When a BaCuSn$_{3}$(131) slab (Cmmm) is calculated with r2SCAN (remark: on (131), N next to Ba, H to Sn), the energy of dissociatively adsorbed NH$_{3}$ with adjacent fragments, using the r²SCAN functional is 0.19 eV.

We ran r2SCAN on chalcopyrite CuBSe$_{2}$ (I$\bar{4}$2d) (remark: no self-trapped carrier was found) and found that its self-trapped hole (STH) binding energy is 0.00 eV.

When C14 ScOs$_{2}$ is calculated with r2SCAN, the net spin moment is 0.0 Bohr magnetons per atom.

When magnesium hafnate (I4/mcm) is calculated with HSE06, the theoretical smallest direct gap is 3.55 eV, the theoretical band-gap energy (incl. SOC) is 3.51 eV, the calculated density is 6.81 g/cc and the decomposition energy (negative if stable) is 399 meV atom⁻¹.